DFT results

At the DFT-r2SCAN level, the point defect C_As in CuAu-type In0.5Ga0.5As (In and Ga in alternate (001) planes (the real alloy is mostly random), charge -1, C2v symmetry, atom: the defect's C, with 2 Ga and 2 In as neighbours) shows an on-site force constant (stiffest axis, with all other atoms held) of 12.7 eV/Å², an on-site force constant (middle axis, with all other atoms held) of 11.9 eV/Å² and an on-site force constant (softest axis, with all other atoms held) of 11.1 eV/Å².
According to DFT-r2SCAN, C on Si's site next to Ge on Si's site in β-Si3N4 (P63/m) (charge -1, C1 symmetry, atom: the defect's C, with 3 N as neighbours) (remark: the defect has a further local mode, which wasn't calculated) has an on-site force constant (stiffest axis, with all other atoms held) of 38.4 eV/Å², an on-site force constant (middle axis, with all other atoms held) of 37.6 eV/Å² and an on-site force constant (softest axis, with all other atoms held) of 7.10 eV/Å².
At the DFT-r2SCAN level, C_O–H_i in baddeleyite (ZrO2) (charge +1, at a 3-fold site of O, C1 symmetry, atom: the defect's H, with 1 C and 1 Zr as neighbours) shows an on-site force constant (stiffest axis, with all other atoms held) of 33.2 eV/Å², an on-site force constant (middle axis, with all other atoms held) of 6.35 eV/Å², an on-site force constant (softest axis, with all other atoms held) of 1.56 eV/Å² and a harmonic zero-point energy with H less that with D of 87 meV.
At the DFT-r2SCAN level, v_Si–H_i in c-Si (charge +1, C3v symmetry, atom: the defect's H, with 1 Si as neighbours) shows an on-site force constant (stiffest axis, with all other atoms held) of 17.3 eV/Å², an on-site force constant (middle axis, with all other atoms held) of 1.24 eV/Å², an on-site force constant (softest axis, with all other atoms held) of 1.24 eV/Å² and a harmonic zero-point energy with H less that with D of 59 meV.
At the DFT-r2SCAN level, P on O's site in monoclinic HfO2 (P21/c) (charge -1, at a 3-fold site of O, C1 symmetry, atom: the defect's P, with 4 Hf and 7 O as neighbours) shows an on-site force constant (stiffest axis, with all other atoms held) of 31.9 eV/Å², an on-site force constant (middle axis, with all other atoms held) of 12.1 eV/Å² and an on-site force constant (softest axis, with all other atoms held) of 9.25 eV/Å².
According to DFT-r2SCAN, the point defect Mg_Si in quartz (SiO2) (P3221, trigonal) (charge -2, C2 symmetry, atom: the defect's Mg, with 4 O as neighbours) has an on-site force constant (stiffest axis, with all other atoms held) of 19.2 eV/Å², an on-site force constant (middle axis, with all other atoms held) of 17.2 eV/Å² and an on-site force constant (softest axis, with all other atoms held) of 16.9 eV/Å².
At the DFT-r2SCAN level, C_O–C_O in bixbyite In2O3 (Ia-3, cubic) (charge +2, C2 symmetry, atom: one of the defect's two C, with 1 C and 2 In as neighbours) shows an on-site force constant (stiffest axis, with all other atoms held) of 78.8 eV/Å², an on-site force constant (middle axis, with all other atoms held) of 8.98 eV/Å² and an on-site force constant (softest axis, with all other atoms held) of 2.08 eV/Å².
According to DFT-r2SCAN, Mg on Zn's site next to interstitial O in InGaZnO4 (P2/m) (Ga and Zn ordered in rows, charge +2, C1 symmetry, atom: the defect's Mg, with 6 O as neighbours) has an on-site force constant (stiffest axis, with all other atoms held) of 19.5 eV/Å², an on-site force constant (middle axis, with all other atoms held) of 16.8 eV/Å² and an on-site force constant (softest axis, with all other atoms held) of 11.6 eV/Å².
According to DFT-r2SCAN, Cd_Ga–H_i in zinc-blende GaP (charge 0, C3v symmetry, atom: the defect's H, with 1 P and 1 Cd as neighbours) has an on-site force constant (stiffest axis, with all other atoms held) of 23.3 eV/Å², an on-site force constant (middle axis, with all other atoms held) of 0.51 eV/Å², an on-site force constant (softest axis, with all other atoms held) of 0.50 eV/Å² and a harmonic zero-point energy with H less that with D of 58 meV.
According to DFT-r2SCAN, P_Ge–H_i in diamond-cubic Ge (Fd-3m, cubic) (at the measured lattice, charge 0, C3v symmetry, atom: the defect's P, with 3 Ge as neighbours) (remark: the structure may be metastable in r2SCAN) has an on-site force constant (stiffest axis, with all other atoms held) of 10.6 eV/Å², an on-site force constant (middle axis, with all other atoms held) of 10.6 eV/Å² and an on-site force constant (softest axis, with all other atoms held) of 6.85 eV/Å².
According to DFT-r2SCAN, C_B–C_N in h-BN (at the measured lattice, charge +1, C2v symmetry, atom: the defect's C nearest to C, with 1 C and 2 B as neighbours) has an on-site force constant (stiffest axis, with all other atoms held) of 55.4 eV/Å², an on-site force constant (middle axis, with all other atoms held) of 53.0 eV/Å² and an on-site force constant (softest axis, with all other atoms held) of 10.0 eV/Å².
At the DFT-r2SCAN level, Ti_Si–C_i in 4H-SiC (P63mc, hexagonal) (4H polytype, charge +2, Cs symmetry, atom: the defect's C, with 1 C, 1 Si and 1 Ti as neighbours) shows an on-site force constant (stiffest axis, with all other atoms held) of 64.1 eV/Å², an on-site force constant (middle axis, with all other atoms held) of 15.1 eV/Å² and an on-site force constant (softest axis, with all other atoms held) of 7.89 eV/Å².
At the DFT-r2SCAN level, the point defect H_i in 2H-MoS2 (2H polytype, at the measured lattice, charge -1, Cs symmetry, atom: the defect's H, with 1 S as neighbours) shows an on-site force constant (stiffest axis, with all other atoms held) of 11.9 eV/Å², an on-site force constant (middle axis, with all other atoms held) of 2.17 eV/Å², an on-site force constant (softest axis, with all other atoms held) of 1.55 eV/Å² and a harmonic zero-point energy with H less that with D of 58 meV.
According to DFT-r2SCAN, F_i–H_i in zinc-blende Si0.5Ge0.5 (an ordered alloy, charge 0, C3v symmetry, atom: the defect's H, with 1 Ge and 1 Si as neighbours) has an on-site force constant (stiffest axis, with all other atoms held) of 14.5 eV/Å², an on-site force constant (middle axis, with all other atoms held) of 0.78 eV/Å², an on-site force constant (softest axis, with all other atoms held) of 0.75 eV/Å² and a harmonic zero-point energy with H less that with D of 52 meV.
According to DFT-r2SCAN, Al_Ga–N_i in α-GaN (charge -1, C1 symmetry, atom: the defect's N, with 1 N, 2 Ga and 1 Al as neighbours) has an on-site force constant (stiffest axis, with all other atoms held) of 45.3 eV/Å², an on-site force constant (middle axis, with all other atoms held) of 20.4 eV/Å² and an on-site force constant (softest axis, with all other atoms held) of 8.38 eV/Å².
At the DFT-r2SCAN level, C_Al–H_i in α-Al2O3 (charge +2, C1 symmetry, atom: the defect's C, with 3 O as neighbours) (remark: may depend on the cell's size and k-points) shows an on-site force constant (stiffest axis, with all other atoms held) of 73.4 eV/Å², an on-site force constant (middle axis, with all other atoms held) of 73.1 eV/Å² and an on-site force constant (softest axis, with all other atoms held) of 23.4 eV/Å².
At the DFT-r2SCAN level, the point defect N_O in sinoite (Si2N2O) (charge -1, Cs symmetry, atom: the defect's N, with 2 Si as neighbours) shows an on-site force constant (stiffest axis, with all other atoms held) of 71.8 eV/Å², an on-site force constant (middle axis, with all other atoms held) of 11.6 eV/Å² and an on-site force constant (softest axis, with all other atoms held) of 4.96 eV/Å².
According to DFT-r2SCAN, Na_Zn–H_i in zinc-blende ZnS (F-43m, cubic) (charge 0, C3v symmetry, atom: the defect's H, with 1 S as neighbours) has an on-site force constant (stiffest axis, with all other atoms held) of 24.8 eV/Å², an on-site force constant (middle axis, with all other atoms held) of 0.93 eV/Å², an on-site force constant (softest axis, with all other atoms held) of 0.92 eV/Å² and a harmonic zero-point energy with H less that with D of 64 meV.
At the DFT-r2SCAN level, the point defect O_i in ordered Hf0.5Zr0.5O2 (Pc, monoclinic) (polar orthorhombic phase, Hf and Zr in alternate (001) planes, charge 0, at a 3-fold site of O, C1 symmetry, atom: the defect's O, with 1 O, 2 Hf and 2 Zr as neighbours) (remark: the structure may be metastable in r2SCAN) shows an on-site force constant (stiffest axis, with all other atoms held) of 34.0 eV/Å², an on-site force constant (middle axis, with all other atoms held) of 15.0 eV/Å² and an on-site force constant (softest axis, with all other atoms held) of 5.09 eV/Å².
According to DFT-r2SCAN, F_O–H_i in monoclinic Ga2O3 (charge 0, at a 3-fold site of O, C1 symmetry, atom: the defect's F, with 3 Ga and 1 H as neighbours) has an on-site force constant (stiffest axis, with all other atoms held) of 14.5 eV/Å², an on-site force constant (middle axis, with all other atoms held) of 5.80 eV/Å² and an on-site force constant (softest axis, with all other atoms held) of 3.19 eV/Å².
At the DFT-r2SCAN level, the point defect Si_Zn in wurtzite ZnO (charge +2, C3v symmetry, atom: the defect's Si, with 4 O as neighbours) shows an on-site force constant (stiffest axis, with all other atoms held) of 39.3 eV/Å², an on-site force constant (middle axis, with all other atoms held) of 39.2 eV/Å² and an on-site force constant (softest axis, with all other atoms held) of 38.0 eV/Å².